At the DFT-r2SCAN level, LuTiO3Cl (space group C2/m, no. 12) shows an electronic permittivity of 4.37, a lowest optical vibration at Γ of 83 cm⁻¹, a highest vibration at Γ, with the longitudinal shift of 814 cm⁻¹ and a least principal static permittivity of 11.50.

According to DFT-r2SCAN, disodium cyanamide (space group C2/m, no. 12) has an electronic permittivity of 2.66.

According to DFT-r2SCAN, CaInCl3 (space group R-3) has an electronic permittivity of 3.24.

According to DFT-r2SCAN, CaSn2N2 (space group P-3m1) has an electronic permittivity of 9.32.

According to DFT-r2SCAN, YSGG garnet has an electronic permittivity of 3.90, a lowest optical vibration at Γ of 100 cm⁻¹, a highest vibration at Γ, with the longitudinal shift of 739 cm⁻¹ and a mean frequency of the polar vibrations of 222 cm⁻¹.

According to DFT-r2SCAN, 2H-lead iodide (space group P-3m1, no. 164) has an electronic permittivity of 5.66. When it is measured, the electronic permittivity is 5.9 (2H, along c).

According to DFT-r2SCAN, potassium hexafluorobismuthate (space group P42/mcm, no. 132) has an electronic permittivity of 2.06, a lowest optical vibration at Γ of -30 cm⁻¹ and a highest vibration at Γ, with the longitudinal shift of 592 cm⁻¹.

At the DFT-r2SCAN level, cesium lead fluoride (space group R3c, no. 161) shows an electronic permittivity of 2.79, a lowest optical vibration at Γ of 59 cm⁻¹, a highest vibration at Γ, with the longitudinal shift of 410 cm⁻¹ and a mean frequency of the polar vibrations of 113 cm⁻¹.

According to DFT-r2SCAN, NdSBr (space group P21/c, no. 14) has an electronic permittivity of 5.01.

According to DFT-HSE06, K2(ClF4)(HF2) (space group P-1, no. 2) has an electronic permittivity of 1.89, a lowest optical vibration at Γ of 47 cm⁻¹ and a highest vibration at Γ, with the longitudinal shift of 1559 cm⁻¹.

At the DFT-r2SCAN level, cubic zinc cyanide (space group P-43m, no. 215) shows an electronic permittivity of 2.21, a lowest optical vibration at Γ of 64 cm⁻¹, a highest vibration at Γ, with the longitudinal shift of 2285 cm⁻¹ and a mean frequency of the polar vibrations of 206 cm⁻¹.

According to DFT-r2SCAN, Na2PdS2 (space group Cmc21, no. 36) has an electronic permittivity of 6.08, a lowest optical vibration at Γ of 35 cm⁻¹ and a highest vibration at Γ, with the longitudinal shift of 348 cm⁻¹.

According to DFT-r2SCAN, Cs2LiScCl6 (space group Fm-3m, no. 225) has an electronic permittivity of 3.03.

According to DFT-r2SCAN, thortveitite-type scandium disilicate has an electronic permittivity of 3.33, a lowest optical vibration at Γ of 139 cm⁻¹ and a highest vibration at Γ, with the longitudinal shift of 1226 cm⁻¹.

At the DFT-r2SCAN level, K3NaAu2P2 (space group Pm) shows an electronic permittivity of 7.04.

According to DFT-r2SCAN, indium sulfide (space group Fddd, no. 70) has an electronic permittivity of 7.24. Experiment gives In2S3 (I41/amd) an electronic permittivity of 6.5.

According to DFT-r2SCAN, KLaSiS4 (space group P21, no. 4) has an electronic permittivity of 4.26, a lowest optical vibration at Γ of 66 cm⁻¹, a highest vibration at Γ, with the longitudinal shift of 589 cm⁻¹ and a mean frequency of the polar vibrations of 98 cm⁻¹.

At the DFT-r2SCAN level, Li2CdSnS4 (space group I-42m, no. 121) shows an electronic permittivity of 4.69, a lowest optical vibration at Γ of 72 cm⁻¹ and a highest vibration at Γ, with the longitudinal shift of 416 cm⁻¹.

According to DFT-PBEsol, TlPaO4 (space group P-4m2) has an electronic permittivity of 7.09, a lowest optical vibration at Γ of 55 cm⁻¹ and a highest vibration at Γ, with the longitudinal shift of 590 cm⁻¹.

According to DFT-r2SCAN, NaBi2O2Cl3 (space group I4/mmm) has an electronic permittivity of 4.41, a lowest optical vibration at Γ of 29 cm⁻¹ and a highest vibration at Γ, with the longitudinal shift of 538 cm⁻¹.

According to DFT-r2SCAN, Li2ZnGe (space group F-43m) has an electronic permittivity of 21.65, a lowest optical vibration at Γ of 171 cm⁻¹ and a highest vibration at Γ, with the longitudinal shift of 376 cm⁻¹.

At the DFT-r2SCAN level, Ra2SrCl6 (space group P-3m1, no. 164) shows an electronic permittivity of 2.77.

At the DFT-r2SCAN level, KAlSi2O6 (space group C2, no. 5) shows an electronic permittivity of 2.20, a lowest optical vibration of 47 cm⁻¹, a highest vibration at Γ, with the longitudinal shift of 1216 cm⁻¹ and a polar coupling factor 1/ε∞ − 1/ε0 of 0.241. Experimentally, KAlSi2O6 (leucite, I41/a) has an electronic permittivity of 2.27 (above 10^12 Hz).

According to DFT-r2SCAN, KSrF3 (space group R3c, no. 161) has an electronic permittivity of 1.95, a lowest optical vibration at Γ of 109 cm⁻¹, a highest vibration at Γ, with the longitudinal shift of 401 cm⁻¹ and a mean frequency of the polar vibrations of 166 cm⁻¹.

According to DFT-r2SCAN, Sr2ICl3 (space group Pn-3m) has an electronic permittivity of 3.01.

According to DFT-HSE06, CuSbTe2 (space group P3m1) has an electronic permittivity of 25.38, a lowest optical vibration at Γ of 22 cm⁻¹ and a highest vibration at Γ, with the longitudinal shift of 174 cm⁻¹.

According to DFT-r2SCAN, LiBiSe2 (space group R-3m, no. 166) has an electronic permittivity of 10.73.

At the DFT-r2SCAN level, NbO2F (space group Cc) shows an electronic permittivity of 4.28.

According to DFT-r2SCAN, Na5Li4Ta3S12 (space group P2/c) has an electronic permittivity of 5.76, a lowest optical vibration at Γ of 39 cm⁻¹, a highest vibration at Γ, with the longitudinal shift of 419 cm⁻¹ and a mean frequency of the polar vibrations of 128 cm⁻¹.

According to DFT-r2SCAN, cadmium germanium nitride (space group P41212, no. 92) has an electronic permittivity of 5.97, a lowest optical vibration at Γ of 47 cm⁻¹ and a highest vibration at Γ, with the longitudinal shift of 838 cm⁻¹.

At the DFT-r2SCAN level, AgLaOS (space group P4/nmm, no. 129) shows an electronic permittivity of 6.30.

According to DFT-r2SCAN, cubic perovskite KPaO3 has an electronic permittivity of 4.11, a lowest optical vibration of 107 cm⁻¹, a highest vibration at Γ, with the longitudinal shift of 726 cm⁻¹ and a frequency of K in step with its own copies of 113 cm⁻¹.